crystal & system & functional & remark & result \\
\hline
hydroxylated α-cristobalite SiO$_2$(101) (single silanols, 4.9 OH/nm²) & N atom (in C4H12N2Si; bonded to 2 C and Si; N-C 1.38 to 1.46 Å, N-Si 1.74 Å) of the adsorbed product of the step O-SiH(NMe2)2* + H → O-SiH(NMe2)(NMeCH2)* + H2 (earlier: SiH(NMe2)3 binds at O-H and loses NMe2 as HNMe2), adsorption density 0.61 nm⁻² & PBEsol ΔSCF on r²SCAN+rVV10 geometries & not checked against measurements; the product may have lower forms & N 1s core-level shift relative to N bonded to 2 C and Si in gas-phase SiH(NMe2)3 1.08 eV \\
Ru(0001) surface with a 1/4 ML p(2×2) oxygen adlayer in hcp hollow sites & N atom (in C6H18N3Si; bonded to 2 C and Si; one of 3 alike) of reacted SiH(NMe2)3 (split into C6H18N3Si (on O) and H (on Ru)), adsorption density 0.99 nm⁻² & PBEsol ΔSCF on r²SCAN+rVV10 geometries & not checked against measurements; other products may be lower; the hole is probably overscreened in this small cell & work-function-corrected N 1s BE shift (adsorbate-free surface Φ added) relative to N coordinated to 2 C and one Si in tris(dimethylamino)silane (TDMAS) vapor 0.39 eV \\
bare (0001) β-Si$_3$N$_4$ & N atom (bonded to H and 2 C, and to Si of the surface; donating an H bond to N) of intact adsorbed HNMe2, adsorption density 0.67 nm⁻² & r²SCAN ΔSCF on r²SCAN+rVV10 geometries & not checked against measurements; the surface is metastable, as it has a lower form & core-level N 1s binding-energy shift (relative to N bonded to H and 2 C in gaseous HNMe2) 1.40 eV; initial-state part of the N 1s shift (relative to N bonded to H and 2 C in gaseous HNMe2) 3.30 eV; final-state (screening) part of the N 1s shift (relative to N bonded to H and 2 C in gaseous HNMe2) -1.90 eV \\